Simulation summary

TiCr3CuTe8 (R3m) was studied in vdW-DF-C09, where its net spin moment equals 0.62 μ_B/atom.